compound & symmetry & method & result \\
\hline
LiLa2SbO6 & P21/c & r²SCAN & electron mass (along b) 0.96 m_e; electron mass (at 2° from the normal to the ab plane) 1.3 m_e; electron mass (at 2° from a) 1.5 m_e \\
CaGeWO6 & P-31c & r²SCAN & electron mass (in the ab plane) 0.67 m_e \\
Zn2SnSiN4 & Pmn21 & r²SCAN & electron mass (along a) 0.21 m_e; electron mass (along c) 0.22 m_e; electron mass (along b) 0.27 m_e \\
Fr2Sn(NH2)6 & P-3 & r²SCAN & electron mass (in the ab plane) 0.34 m_e; electron mass (along c) 0.37 m_e \\
C22H8F14N2O4 & P-1 & r2SCAN+rVV10 & electron mass (at 3° from a) 1.5 m_e; electron mass (along b) 7.1 m_e \\
Cs2Pb3Br8 & C2/m & r2SCAN+rVV10 & electron mass (along b) 0.36 m_e; electron mass (along c) 0.61 m_e; electron mass (normal to the bc plane) 1.9 m_e \\
BaAt2·2H2O & C2/c & r²SCAN & electron mass (at 3° from c) 0.23 m_e; electron mass (along b) 0.24 m_e; electron mass (at 3° from the normal to the bc plane) 0.27 m_e \\
Au2In2Se3S & C2 & r2SCAN+rVV10 & electron mass (at 10° from the normal to the bc plane) 0.27 m_e; electron mass (along b) 0.36 m_e; electron mass (at 10° from c) 1.4 m_e \\
RbHoP4O12 & P21/c & r²SCAN & electron mass (at 14° from the normal to the ab plane) 0.52 m_e; electron mass (along b) 0.53 m_e; electron mass (at 14° from a) 0.56 m_e \\
Rb3Mn2Cl7 & I4/mmm & r2SCAN+U+rVV10 & electron mass (in the ab plane) 1.5 m_e; electron mass (along c) 49 m_e \\
SnRuIrO6 & P42nm & r²SCAN & electron mass (in the ab plane) 2.7 m_e; electron mass (along c) 20 m_e \\
V2O3(SO4)2 & P21/c & r²SCAN & electron mass (along [101]) 13 m_e; electron mass (along b) 23 m_e; electron mass (at 2° from [10−1]) 37 m_e \\
YAuSe2 & Ama2 & r²SCAN & electron mass (along a) 0.22 m_e; electron mass (along b) 0.26 m_e; electron mass (along c) 6.8 m_e \\
Na4BeH6 & Cc & r²SCAN & electron mass (at 12° from a) 1.4 m_e; electron mass (along b) 3.2 m_e; electron mass (at 12° from the normal to the ab plane) 3.6 m_e \\
Rb2ReI2Cl4 & C2/m & r2SCAN+rVV10 & electron mass (at 15° from the normal to the ab plane) 9.0 m_e; electron mass (along b) 11 m_e; electron mass (at 15° from a) 13 m_e \\
C8H22I6N2Pb & P21/c & r2SCAN+rVV10 & electron mass (along b) 0.31 m_e; electron mass (along c) 0.32 m_e \\
Ba3TaN3Cl2 & P63cm & r²SCAN & electron mass (in the ab plane) 2.6 m_e; electron mass (along c) 0.62 m_e \\
CdInIO6 & P-31c & r²SCAN & electron mass (in the ab plane) 0.28 m_e; electron mass (along c) 0.31 m_e \\
Ba6Ge2NF & P21/c & r2SCAN+rVV10 & electron mass (at 9° from the normal to the ab plane) 0.40 m_e; electron mass (along b) 0.60 m_e; electron mass (at 9° from a) 1.7 m_e \\
Rb3K3PbBr8 & R-3m & r2SCAN+rVV10 & electron mass (in the ab plane) 0.74 m_e; electron mass (along c) 1.8 m_e \\
K3NaTc2O8 & C2/m & r²SCAN & electron mass (along b) 2.8 m_e; electron mass (along a) 15 m_e \\
Li3TiF8 & Cmcm & r²SCAN & electron mass (along c) 4.9 m_e; electron mass (along b) 23 m_e \\
C6H4N2O & P21/c & r2SCAN+rVV10 & electron mass (along b) 4.6 m_e; electron mass (along c) 7.3 m_e; electron mass (along a) 28 m_e \\
SrRhNpO6 & P-31c & r²SCAN & electron mass (in the ab plane) 21 m_e \\